Simulation summary

Q: What does HSE06 hybrid DFT give for AlVGe (P4/nmm)?
A: The ΔH$_f$ is -0.36 eV atom⁻¹.